Computed values

According to DFT (PBEsol), Pd₂Pt₃(001) in C2/m, monoclinic (8.7 Å slab) has an electronic DOS in a window of about ±0.2 eV centered on the Fermi energy of 1.746 states/eV per atom.